Computed values

SevenNet-l3i5 (machine-learned potential) predicts that Ba₂CuO₄(0 0 1) (I4/mmm, no. 139) (6.4 Å film) has a surface energy of 0.28 J/m2.

HSE06 gives Zr₂Ta₃Ge₄ (P2₁/c, no. 14) a density of states within about 0.4 eV of the Fermi level of 0.299 states/eV per atom.

r2SCAN predicts that the (100) surface of Au4Cu4In (I4/m) (16.1 Å film) has a surface energy of 0.93 J/m2.

rev-vdW-DF2 gives ScBiSe₃ (Cm, no. 8) a calculated band gap of 1.17 eV.

r²SCAN+rVV10 predicts that Ca2MnSbO6 (P21/m) (remark: not the ground state) has a largest spin moment on one atom of 3.473 μB.

r2SCAN gives the neutral V(Si) defect in RuPd₅GeSi₂ (Amm2, no. 38) (36-atom cell, from the pure elements) a defect formation energy of 2.52 eV.

HSE06 gives the Te(P) defect in GaAl₄P₄As (I4̄, no. 82) (1 in 16) (remark: doubtful: it includes the strain energy of another functional's geometry) a substitution energy of 1.67 eV.

rev-vdW-DF2 predicts that Rb₂SnBr₂Cl₄ (I4/mmm, no. 139) has a mean electron mass of 0.38 m_e.

SCAN gives CdAs₂(1 1 0) (Pna2₁, no. 33) (9.9 Å film) (remark: doubtful: it includes the strain energy of another functional's geometry) a surface energy of 0.44 J/m2.

PBEsol predicts that the P(O) defect (next to 3 Ca and 3 Mg) in Ca₂MgO₃ (P3̄m1, no. 164) (1 in 12) has a substitution energy of 7.40 eV.

r2SCAN predicts that LiInMn₄Rh₆ (I4/mmm, no. 139) has a net moment of 1.37 μB/atom.

r2SCAN gives the neutral Ta(W) defect (site 2 of 2) in Ti₂TaW₂N₅ (P3m1, no. 156) (40-atom cell) a density of states within about 0.4 eV of the Fermi level of 0.400 states/eV per atom.

HSE12s predicts that Ti₃Ir₂CuGaAl₂(0 1 0) (Amm2, no. 38) (12.4 Å film) (remark: doubtful: it includes the strain energy of another functional's geometry) has a surface energy of 2.59 J/m2.

r2SCAN gives SbAs₃N₄O₄ (P1, no. 1) (remark: doubtful) a hole mass (harmonic mean over directions) of 2.227 m_e.

GAM predicts that the Sr(Co) defect (site 3 of 3) in Co₃TeO₆ (R3, no. 146) (1 in 12) (remark: not the ground state) has a density of states within about 0.4 eV of the Fermi level of 0.731 states/eV per atom, a spin polarisation near the Fermi level of -98.34 %, a net spin moment of the cell of 33.02 μB and a largest spin moment on one atom of 2.626 μB.

TM predicts that a (110) film of TiIrO4 (about 9 Å thick ({100} on the underlying tetragonal axes)) has a work function of 6.58 eV.